trigonal ReSSe (No. 164), +2% (0001) biaxial strain, out-of-plane dimension fixed by r²SCAN+rVV10 => density of states within about 0.2 eV of the Fermi energy 0.707 states/eV per atom
Mg5ZnO6 (Cmmm), at 4 GPa by DFT (PBEsol) => distance from Mg to its farthest first-shell neighbor 2.104 Å, (V − V_0)/V_0 -2.282 %
tetragonal Ba2NiVO6 (No. 123) by DFT (r2SCAN) (remark: doubtful: it includes the strain energy of another functional's geometry) => formation enthalpy -2.41 eV atom⁻¹
triclinic InGaAl2Sb4 (No. 1), P1 ordering, 54% unlike pairs by HSEsol (remark: doubtful: it includes the strain energy of another functional's geometry) => energy measured from that of the Cm ordering with an unlike-pair fraction of 46% 5.104 meV per atom
monoclinic TiSiO4 (titanium orthosilicate) (No. 5) by DFT (PBEsol) => formation enthalpy -2.96 eV atom⁻¹
monoclinic ZrI4 (zirconium(IV) iodide) (No. 13), ε = +2.4% along [100], all other strain components zero by PBE+D3(BJ) => energy relative to the unstrained structure 1.095 meV per atom, tension-positive uniaxial stress 0.415 GPa
orthorhombic VW2 (No. 69) by DFT (PBEsol) => average volume per atom 14.9 A^3/atom
tetragonal ordered AlAs0.5Sb0.5 (No. 115), lattice fixed to that of Ga2AsSb by DFT (LDA) => calculated VBM–CBM gap 1.14 eV
tetragonal NiAg2Cu4 (No. 107), biaxial ε_∥ = -1.5%, (001) plane by EAM (force field) => average volume per atom 13.5 A^3/atom
Pb2TiNbO6 (P4/mmm) by DFT (PBE) => density of states within about 0.2 eV of the Fermi energy 0.235 states/eV per atom
monoclinic Na3BN2 (No. 14), biaxial ε_∥ = +1.6%, (100) plane by DFT (r2SCAN) => hole conductivity effective mass (directional harmonic mean) 3.705 mₑ
trigonal Hf2TiC3 (No. 164) by DFT (PBE) => incompressibility 240 GPa